CoTi$_{2}$S$_{4}$ [C2/m], (001) surface, 10.2 Å slab / HISS (remark: doubtful: it includes the strain energy of another functional's geometry) / γ$_{surf}$: 1.68 J/m^2
Th$_{2}$NBiO [I$\bar{4}$m2], (100) surface, 8.1 Å slab / MACE-MPA-0 (machine-learned potential) / γ$_{surf}$: 1.05 J/m^2
Ir$_{3}$Se$_{2}$Te$_{4}$ [C2/m], (110) surface, 3.9 Å slab / PET-OMat-S (machine-learned potential) / γ$_{surf}$: 0.70 J/m^2
MnPt3Sb8 [R-3], (0001) surface, 3.7 Å film / DFT (PBEsol) (remark: not the ground state) / γ$_{surf}$: 0.67 J/m^2
SrIn$_{5}$ [P6/mmm], (10$\bar{1}$0) surface, 13.4 Å slab / HSEsol (remark: doubtful: it includes the strain energy of another functional's geometry) / γ$_{surf}$: 0.80 J/m^2
MgRuNiGa [F$\bar{4}$3m], (110) surface, 10.5 Å slab / MACE-MPA-0 (machine-learned potential) / γ$_{surf}$: 1.45 J/m^2
Sc2TiZn6 [P6/mmm], (10-10) surface, 6.4 Å film / HSE06 hybrid DFT (remark: doubtful: it includes the strain energy of another functional's geometry) / γ$_{surf}$: 1.48 J/m^2
Ti$_{6}$IrCo [I4/mmm], (100) surface, 8.5 Å slab / r2SCAN meta-GGA (remark: doubtful) / γ$_{surf}$: 1.97 J/m^2
SrAuBi [F$\bar{4}$3m], (110) surface, 12.5 Å slab / BEEF-vdW (remark: doubtful: it includes the strain energy of another functional's geometry) / γ$_{surf}$: 0.47 J/m^2
YHfNi [P4/nmm], (100) surface, 13.3 Å film / r2SCAN meta-GGA / γ$_{surf}$: 1.66 J/m^2
NbW2Ge2Si4 [I4mm], (110) surface, 4.6 Å film / r2SCAN meta-GGA / γ$_{surf}$: 2.01 J/m^2
PtIn2 [Fm-3m], (311) surface, 9.6 Å film / r²SCAN+SOC (remark: doubtful: it includes the strain energy of another functional's geometry) / γ$_{surf}$: 1.23 J/m^2
YCoGe$_{2}$ [Cmcm], (100) surface, 8.2 Å slab / HSE06 hybrid DFT (remark: doubtful: it includes the strain energy of another functional's geometry) / γ$_{surf}$: 1.54 J/m^2
Y$_{2}$IrGe [P2$_{1}$/m], (010) surface, 8.2 Å slab / HSE06 hybrid DFT (remark: doubtful: it includes the strain energy of another functional's geometry) / γ$_{surf}$: 1.31 J/m^2
HfTi$_{3}$Si$_{4}$ [Pmc2$_{1}$], (010) surface, 10.1 Å slab / PET-OMat-S (machine-learned potential) / γ$_{surf}$: 2.26 J/m^2
SrInP [P4/nmm], (100) surface, 8.6 Å slab / TM (remark: doubtful: it includes the strain energy of another functional's geometry) / γ$_{surf}$: 0.82 J/m^2
beta-LiSn, (001) surface, 10.7 Å slab / PET-MAD-S 1.6 (machine-learned potential) / γ$_{surf}$: 0.68 J/m^2
Ra$_{2}$SrPtO$_{6}$ [Fm$\bar{3}$m], (110) surface, 9.1 Å slab / r2SCAN meta-GGA / γ$_{surf}$: 1.04 J/m^2
VCr [Fd$\bar{3}$m], (111) surface, 10.0 Å slab / DFT-LDA (remark: doubtful: it includes the strain energy of another functional's geometry) / γ$_{surf}$: 3.65 J/m^2
Y$_{3}$Ni$_{2}$AuIn$_{3}$ [P$\bar{6}$2m], (10$\bar{1}$0) surface, 13.0 Å slab / r2SCAN meta-GGA / γ$_{surf}$: 1.42 J/m^2
SrMn$_{2}$F$_{6}$ [P$\bar{3}$1m], (10$\bar{1}$1) surface, 7.0 Å slab / DFT (PBEsol) / γ$_{surf}$: 0.40 J/m^2
Sc2Ni6Si [P-3m1], (0001) surface, 21.2 Å film / r2SCAN meta-GGA / γ$_{surf}$: 1.74 J/m^2
RbAuS$_{2}$ [P4/mbm], (101) surface, 14.5 Å slab / rev-vdW-DF2 (remark: doubtful: it includes the strain energy of another functional's geometry) / γ$_{surf}$: 0.69 J/m^2
KCl$_{3}$ [P$\bar{1}$], (001) surface, 7.6 Å slab / HSE06 hybrid DFT / γ$_{surf}$: 0.02 J/m^2
Au$_{2}$Ag$_{2}$SnBi [I4mm], (100) surface, 6.2 Å slab / SG4 (remark: doubtful: it includes the strain energy of another functional's geometry) / γ$_{surf}$: 0.81 J/m^2
K$_{3}$CrH$_{6}$ [Fm$\bar{3}$m], (110) surface, 5.9 Å slab / DFT (PBEsol) / γ$_{surf}$: 0.32 J/m^2
Ca$_{4}$Pt$_{2}$Pd [R$\bar{3}$m], (0001) surface, 7.9 Å slab / DFT-LDA (remark: doubtful: it includes the strain energy of another functional's geometry) / γ$_{surf}$: 0.67 J/m^2
MgIr$_{2}$Zn$_{6}$ [R$\bar{3}$m], (11$\bar{2}$0) surface, 7.3 Å slab / r2SCAN meta-GGA / γ$_{surf}$: 1.18 J/m^2
InAl$_{4}$As$_{4}$Sb [R3m], (11$\bar{2}$0) surface, 8.3 Å slab / PET-OMAD-S+D3(BJ) (machine-learned potential) / γ$_{surf}$: 0.89 J/m^2
MnFeAl$_{4}$ [P4/mmm], (101) surface, 8.5 Å slab / DFT (PBEsol) (remark: doubtful) / γ$_{surf}$: 2.33 J/m^2
Hf$_{2}$Ru [P4/mmm], (110) surface, 9.1 Å slab / vdW-DF3-opt1 (remark: doubtful: it includes the strain energy of another functional's geometry) / γ$_{surf}$: 2.10 J/m^2
VMoRu [P4/nmm], (110) surface, 8.5 Å slab / MACE-MPA-0 (machine-learned potential) / γ$_{surf}$: 2.35 J/m^2